DFT results

At the PBEsol level, Pb2HfNbO6 (P4/mmm) (+2.4% biaxial strain in the (110) plane, other dimensions held) shows a mean distance to the nearest neighbour of 2.218 Å, a shortest distance from Hf to its first shell of neighbours of 2.075 Å and a longest distance from Hf to its first shell of neighbours of 2.117 Å.

At the PBE+D3(BJ) level, LiTi3Se6 (P-3m1) (+2.4% (0001) biaxial strain, out-of-plane dimension fixed) shows a mean distance to the nearest neighbour of 2.578 Å, a shortest distance from Ti to its first shell of neighbours of 2.551 Å and a longest distance from Ti to its first shell of neighbours of 2.612 Å.

At the PBEsol level, YSi2TaO8 (I-4m2) (+4.5% shear strain between [001] and [110]) shows a mean distance to the nearest neighbour of 1.718 Å, a shortest distance from Si to its first shell of neighbours of 1.624 Å and a longest distance from Si to its first shell of neighbours of 1.648 Å.

According to PBE+D3(BJ), beta-gallium monoselenide (P63/mmc) (+2.4% (0001) biaxial strain, out-of-plane dimension fixed) has a mean distance to the nearest neighbour of 2.479 Å, a shortest distance from Ga to its first shell of neighbours of 2.453 Å and a longest distance from Ga to its first shell of neighbours of 2.504 Å.

According to PBE, LaYNb2O8 (C2) ([001], [010] shear strain component = +1.12%) has a mean distance to the nearest neighbour of 1.970 Å, a shortest distance from Nb to its first shell of neighbours of 1.858 Å and a longest distance from Nb to its first shell of neighbours of 1.912 Å.

At the PBE+D3(BJ) level, zinc silicon nitride (R3m) (+1.6% (0001) biaxial strain, out-of-plane dimension fixed) shows a mean distance to the nearest neighbour of 1.794 Å, a shortest distance from N to its first shell of neighbours of 1.659 Å and a longest distance from N to its first shell of neighbours of 2.124 Å.

According to PBE, W2MoGe3Si3 (Cm) (+1.5% (001) biaxial strain, out-of-plane dimension fixed) has a mean distance to the nearest neighbour of 2.640 Å, a shortest distance from Si to its first shell of neighbours of 2.599 Å and a longest distance from Si to its first shell of neighbours of 2.803 Å.

According to PBE+D3(BJ), TiSSe (P-3m1) (at the lattice parameters of MoSSe) has a mean distance to the nearest neighbour of 2.429 Å and a mean distance from the Ti site to its 6 nearest neighbours of 2.459 Å.